Simulation summary

According to DLPNO-CCSD(T)/CBS//B3LYP-D4 plus ωB97M-V/SMD solvation, the aqueous cleavage of the Si-Si bond of Si(NH2)3-SiH3 (a cluster model of silicon-rich nitride) by HF (3 further explicit waters, etchant at 1 mol/L, associative path) (remark: this method missed its lab check) has a Gibbs energy of the product complex relative to the separated reactants (25 °C) of -155.1 kJ/mol. According to rev-vdW-DF2, the surface reaction CHNH2_ads → NH2_ads + CH_ads at the Al/Co-terminated (110) surface of CoAl (remark: this method missed its lab check) has an activation barrier from the adsorbed reactant of 0.55 eV.